Task: estimate the DFT-HSE06 result for an Mg atom on the Ga site of a Ga dangling bond backed by three N, near the interface of Si₃N₄ on the polar faces of GaN (at a depth of 0.6 Å in GaN, measured from interface 1 between its Ga face (0001) and Si₃N₄) (remark: one site in one model; a metastable level; the defect moves or rebonds away from this site; this method missed its lab check).
Answer: transition level above valence band of GaN (-1/-2) 2.91 eV

Q: What does TASK give for oxygen vacancy (V_O) in the vicinity of the SiO₂/GaN(11̄00) interface (distance to interface 1 = 0.7 Å, in a-SiO₂, nearest neighbors 1 × Ga, 1 × Si) (remark: one site in one model; the same calculation in HSE06 missed its lab check)?
A: The transition level above valence band of GaN (+1/0) is 0.87 eV.